interstitial H in loosely packed, low-density amorphous InGaZnO4 (4.75 g/cm³), 168-atom sample no. 5, Fermi level at the conduction band minimum, against ½H2; r²SCAN (remark: a learned potential made the glass; the activation energy is too high, to judge by measurements); lowest formation energy plus long-range migration barrier (charge +1): 0.57 eV